First-principles data

## TlKIn₂O₂ (Cm, monoclinic), at 8 GPa
DFT (r2SCAN) results
lattice constant a: 11.03 Å
lattice constant b: 3.264 Å
lattice constant c: 6.287 Å
density: 7.511 g/cm³
mean distance to the nearest neighbour: 2.323 Å
shortest distance from Tl to its first shell of neighbours: 2.676 Å

## MnCoAl (I4mm, tetragonal), fixed MnCoGa cell
DFT-PBEsol results
net magnetic moment: 1.3 μB/atom